Computed values

| crystal | symmetry | system | lab value | functional | remark | WF [eV] |
|---|---|---|---|---|---|---|
| TiSn2S3Se3 | R3 | sheet, 1 layer | - | PBE+D3(BJ) | doubtful | 5.9 |
| face-centered cubic Ni(001) slab | - | 8.7-Å-thick slab | work function 5.22 eV ((001) face) | DFT-PBE | - | 4.9 |